First-principles data

a Si dangling bond (backed by three Si) near the interface of HfO2 on Si(001), 0.6 Å into the Si from interface 1, the upper (001) face of Si against HfO2, total charge 0, reaction: Si-H + H2O → Si-OH + H2 / DFT-r2SCAN (remark: one path at one site in one model; not checked against measurements) / initial-state energy EIS referenced to the isolated neutral passivated dangling bond and H₂O(g) -0.18 eV / TS energy vs. isolated neutral passivated site + H₂O(g) 1.57 eV / final-state energy relative to the isolated neutral passivated site and gas-phase H₂O -0.02 eV
a Si dangling bond (backed by two O and one Si) near the interface of SiO2 on Si0.75Ge0.25(110) strained to Si, 1.4 Å into the amorphous SiO2 from interface 1, total charge 0, reaction: Si-Cl + H2O → Si-OH + HCl / HISS (remark: one path at one site in one model; not checked against measurements) / initial-state energy EIS referenced to the isolated neutral passivated dangling bond and H₂O(g) -0.15 eV / final-state energy relative to the isolated neutral passivated site and gas-phase H₂O -0.16 eV